First-principles data

According to r2SCAN, Zr4AuZn3 (Pmm2, orthorhombic) has an elastic stiffness constant C11 of 146 GPa, an elastic stiffness constant C12 of 94.2 GPa, an elastic stiffness constant C13 of 89.9 GPa, an elastic stiffness constant C22 of 178 GPa, an elastic stiffness constant C23 of 95.2 GPa and an elastic stiffness constant C33 of 188 GPa.